{"formula": "ZrF₄-then-SiH₄ thermal ALD process for ZrSi₂ on Si-terminated ZrSi₂(021) (axes c < a < b)", "case": "doses: 10 Pa for 2 s then 100 Pa for 10 s, with 5 s purges", "xc": "a mean-field microkinetic model on r2SCAN+rVV10//rev-vdW-DF2 (worse than guessing on published processes)", "remark": "this model missed its lab check; some by-products' volatility is assumed; self-limited growth", "net areal density of Si atoms added per cycle at 400 °C [atoms/nm²]": 1.9, "net areal density of Zr atoms added per cycle at 400 °C [atoms/nm²]": 0.93}
{"formula": "thermal ALD of TiSi2 on Si-terminated C49-TiSi2(021) (axes a < c < b) from Ti(CH3CH(CH3)O)4, then SiH2Cl2", "case": "doses: 10 Pa for 2 s then 100 Pa for 10 s, with 5 s purges", "xc": "a mean-field microkinetic model on optB88-vdW//rev-vdW-DF2 (worse than guessing on published processes)", "remark": "this model missed its lab check; growth from the precursor alone may be false; the model has no sink for the precursor's carbon, so any that stays limits growth; some by-products' volatility is assumed; no growth of TiSi2, with solid SiC favoured; that may be false, as this functional puts deposition too far uphill", "net areal density of Si atoms added per cycle at 100 °C [atoms/nm²]": 0.00, "net areal density of Ti atoms added per cycle at 100 °C [atoms/nm²]": 0.00, "net areal density of Si atoms added per cycle at 300 °C [atoms/nm²]": 0.00, "net areal density of Ti atoms added per cycle at 300 °C [atoms/nm²]": 0.00, "net areal density of Si atoms added per cycle at 400 °C [atoms/nm²]": 0.00, "net areal density of Ti atoms added per cycle at 400 °C [atoms/nm²]": 0.00}
{"formula": "plasma-free ALD of TiSi on the Si-terminated (210) face of TiSi (axes ordered b < c < a) with sequential TiI₄, SiHCl₃ and H₂ pulses", "case": "doses: 10 Pa for 2 s then 100 Pa for 10 s then 100 Pa for 10 s, with 5 s purges", "xc": "a mean-field microkinetic model on optB88-vdW//rev-vdW-DF2 (worse than guessing on published processes)", "remark": "this model missed its lab check; some by-products' volatility is assumed; etching; that may be false, as this functional puts deposition too far uphill; the amount may depend on the film's assumed reach", "net areal density of Si atoms added per cycle at 400 °C [atoms/nm²]": -7.5, "net areal density of Ti atoms added per cycle at 400 °C [atoms/nm²]": -7.5}
{"formula": "thermal ALD of TaSi2 on Si-terminated TaSi2(10-12) from TaH3Cp2, then SiH4", "case": "doses: 10 Pa for 2 s then 100 Pa for 10 s, with 5 s purges", "xc": "a mean-field microkinetic model on r2SCAN+rVV10//rev-vdW-DF2 (worse than guessing on published processes)", "remark": "this model missed its lab check; the model has no sink for the precursor's carbon, so any that stays limits growth; saturation is unsure, as dense layers rebuild the surface; no growth of TaSi2, with solid SiC favoured; that may be false, as this functional puts deposition too far uphill", "net areal density of Si atoms added per cycle at 400 °C [atoms/nm²]": 0.00, "net areal density of Ta atoms added per cycle at 400 °C [atoms/nm²]": 0.00}
{"formula": "thermal ALD cycle Nb(CH₃)₃Cl₂ → purge → Si₃H₈ → purge for NbSi₂ on the Si-terminated (10-12) surface of NbSi₂", "case": "doses: 10 Pa for 2 s then 100 Pa for 10 s, with 5 s purges", "xc": "a mean-field microkinetic model on r2SCAN+rVV10//rev-vdW-DF2 (worse than guessing on published processes)", "remark": "this model missed its lab check; the model has no sink for the precursor's carbon, so any that stays limits growth; some by-products' volatility is assumed; saturation is unsure, as dense layers rebuild the surface; no growth of NbSi2, with solid SiC favoured; that may be false, as this functional puts deposition too far uphill; not yet steady", "net areal density of Si atoms added per cycle at 200 °C [atoms/nm²]": 0.0064}
{"formula": "Ti₅Si₃ deposited by thermal ALD on Si/Ti-terminated Ti₅Si₃(0001), Ti(N(CH₃)₂)4 then SiH₃N(CH₃)₂", "case": "doses: 10 Pa for 2 s then 100 Pa for 10 s, with 5 s purges", "xc": "a mean-field microkinetic model on rev-vdW-DF2 (worse than guessing on published processes)", "remark": "this model missed its lab check; the model has no sink for the precursor's carbon, so any that stays limits growth; no growth of Ti5Si3, with solid Ti2N favoured; that may be false, as this functional puts deposition too far uphill", "net areal density of Si atoms added per cycle at 100 °C [atoms/nm²]": 0.00, "net areal density of Ti atoms added per cycle at 100 °C [atoms/nm²]": 0.00}